Simulation summary

| Crystal | Space group | System | Method | Remark | Result |
|---|---|---|---|---|---|
| indium monophosphide (InP) | - | ε_[110] = -3%, uniaxial | PET-OMat-S (machine-learned potential) | - | E_strained − E_unstrained 6.452 meV/atom; stress along the uniaxial loading direction (positive for tension) -2.641 GPa |
| NaLiSiH6 | F-43m | +1% uniaxial strain along [111] | GGA-PBE | - | E_strained − E_unstrained 0.103 meV/atom; stress along the uniaxial loading direction (positive for tension) 0.521 GPa |
| Co2 Cu3 Ni3 | P4mm, No. 99 | biaxially strained by +2% in the (110) plane | EAM (force field) | - | E_strained − E_unstrained 4.002 meV/atom; mean biaxial stress (tension positive) 2.640 GPa |
| aluminium nitride (AlN) | - | biaxially strained by -1.6% in the (0001) plane | MEAM (force field) | - | E_strained − E_unstrained 6.263 meV/atom; mean biaxial stress (tension positive) -6.143 GPa |
| Hf2 O8 Ti1 Zr1 | Pm, No. 6 | biaxially strained by +1.5% in the (010) plane | GGA-PBEsol | - | E_strained − E_unstrained 5.054 meV/atom; mean biaxial stress (tension positive) 5.116 GPa |
| gallium mononitride (GaN) | - | biaxially strained by -1% in the (0001) plane | GGA-PBEsol | - | E_strained − E_unstrained 3.204 meV/atom; mean biaxial stress (tension positive) -4.459 GPa |
| Ni8GeSi3 | Pm | -1.2% uniaxial strain along [001] | PET-OMAD-S (machine-learned potential) | - | E_strained − E_unstrained 1.160 meV/atom; stress along the uniaxial loading direction (positive for tension) -2.860 GPa |
| As3 Ga5 P2 | I-4m2, No. 119 | (001)-plane biaxial strain: -2.4%, cell clamped out of plane | MACE-MPA-0 (machine-learned potential) | - | E_strained − E_unstrained 14.12 meV/atom; mean biaxial stress (tension positive) -4.369 GPa |
| Al1 Ge2 S5 Sb1 | - | free-standing 2D crystal, biaxial in-plane strain ε = -1.6% | GGA-PBE | - | E_strained − E_unstrained 4.529 meV/atom; avg. in-plane σ2D (tension > 0) -3.428 N/m |
| As1 Nb1 P1 Ta1 | Imm2, No. 44 | strained +4.5% in shear between [001] and [010] | PET-OMat-S (machine-learned potential) | - | E_strained − E_unstrained 11.72 meV/atom; stress in shear 4.942 GPa |
| Hf1 O6 Sr2 Ta1 | P4/mmm, No. 123 | strained +6.75% in shear between [001] and [110] | PET-OMat-S (machine-learned potential) | - | E_strained − E_unstrained 11.52 meV/atom; stress in shear 4.079 GPa |
| monostrontium ruthenate (SrRuO3) | I4/mcm, No. 140 | ε_[100] = -0.75%, uniaxial | PET-OMat-S (machine-learned potential) | - | E_strained − E_unstrained 0.308 meV/atom; stress along the uniaxial loading direction (positive for tension) -1.128 GPa |
| YSc3In2N6 | Cm | -0.75% uniaxial strain along [100] | MACE-MPA-0 (machine-learned potential) | - | E_strained − E_unstrained 0.463 meV/atom; stress along the uniaxial loading direction (positive for tension) -1.612 GPa |
| HfZrNb2O8 | P-4m2 | +2% biaxial strain in the (001) plane | PET-MAD-S 1.6 (machine-learned potential) | - | E_strained − E_unstrained 15.30 meV/atom; mean biaxial stress (tension positive) 11.16 GPa |
| silicon(IV) oxide (SiO2) | C2221, No. 20 | ε_[001] = +2%, uniaxial | WC | - | E_strained − E_unstrained 0.612 meV/atom; stress along the uniaxial loading direction (positive for tension) 0.856 GPa |
| Cd1 S3 Zn2 | P3m1, No. 156 | ε = +3% along [11-20], all other strain components zero | CHGNet 0.3.0 (machine-learned potential) | - | E_strained − E_unstrained 5.017 meV/atom; stress along the uniaxial loading direction (positive for tension) 2.258 GPa |
| cubic double perovskite Sr2ZnMoO6 | - | (110)-plane biaxial strain: +2.25%, cell clamped out of plane | MACE-MPA-0 (machine-learned potential) | - | E_strained − E_unstrained 11.84 meV/atom; mean biaxial stress (tension positive) 6.105 GPa |
| Lu2 Nb1 O8 Ta1 | Immm, No. 71 | ε_[001] = +2.4%, uniaxial | PET-OMAD-S (machine-learned potential) | - | E_strained − E_unstrained 2.675 meV/atom; stress along the uniaxial loading direction (positive for tension) 2.851 GPa |
| Bi1 O4 Se2 Y3 | Amm2, No. 38 | biaxially strained by -0.5% in the (010) plane | GGA-PBEsol | - | E_strained − E_unstrained 0.563 meV/atom; mean biaxial stress (tension positive) -0.910 GPa |
| Ge1 Sb1 Sc1 Se5 Sn1 | P3m1, No. 156 | biaxially strained by -2% in the (0001) plane | optB88-vdW | doubtful: it includes the strain energy of another functional's geometry | E_strained − E_unstrained 5.954 meV/atom |
| InGa2P3 | Imm2 | +1% biaxial strain in the (001) plane | PET-MAD-S 1.6 (machine-learned potential) | - | E_strained − E_unstrained 1.537 meV/atom; mean biaxial stress (tension positive) 1.097 GPa |
| K2 Nb1 O6 Sb1 | Pmm2, No. 25 | (100)-plane biaxial strain: -3%, cell clamped out of plane | PET-OMat-S (machine-learned potential) | - | E_strained − E_unstrained 28.81 meV/atom; mean biaxial stress (tension positive) -12.93 GPa |
| Ge2 N8 Si3 Sn1 | Pm, No. 6 | ε_[100] = -2%, uniaxial | GGA-PBEsol | - | E_strained − E_unstrained 2.827 meV/atom; stress along the uniaxial loading direction (positive for tension) -3.593 GPa |
| KYS2 | R-3m | +1.5% uniaxial strain along [11-20] | PET-OMat-S (machine-learned potential) | - | E_strained − E_unstrained 1.395 meV/atom; stress along the uniaxial loading direction (positive for tension) 1.128 GPa |